When Sr on Al's site in wurtzite AlN in P63mc (charge +1, spin 1, about Cs symmetry, nucleus: Sr with 5 N at 2.28 to 2.90 Å, part of the defect, 2.3 Å from the atom with the most spin) is calculated with PBEsol on HSE06 geometries, the quadrupole coupling eQVzz/h of ⁸⁷Sr is -69.7 MHz and the net spin on the atom (in its Voronoi cell) is 0.106 electrons. We ran r2SCAN on HSE06 geometries on C replacing O complexed with Sr replacing Hf (C_O–Sr_Hf) in ordered Hf₀.₅Zr₀.₅O₂ in No. 7 (polar orthorhombic phase, Hf and Zr in alternate (001) planes, charge -1, spin 1/2, on the O site with 2 Hf and 1 Zr at a mean 2.11 Å, about C1 symmetry, nucleus: Sr with 7 O at 2.36 to 3.06 Å and 1 C at 2.61 Å, part of the defect, 2.61 Å from the atom with the most spin) and found that its quadrupole coupling eQVzz/h of ⁸⁷Sr is -62.7 MHz and its net spin on the atom (in its Voronoi cell) is 0.007 electrons.